Computed values

Ga₂CuTe₄ [I4̄2m, #121]
functional: r2SCAN+rVV10
Fermi-level density of states g(EF) in the presence of SOC: 0.45 per eV per atom

Pt₂SrGeSi [P4/nmm, #129]
functional: DFT (r2SCAN)
Fermi-level density of states g(EF) in the presence of SOC: 0.42 per eV per atom

Pt₂RhCa₂ [Immm, #71]
functional: DFT (r2SCAN)
Fermi-level density of states g(EF) in the presence of SOC: 0.39 per eV per atom
cohesive energy with SOC: 4.73 eV/atom

Nb₂ZrSb [Cmcm, #63]
functional: DFT (r2SCAN)
Fermi-level density of states g(EF) in the presence of SOC: 0.56 per eV per atom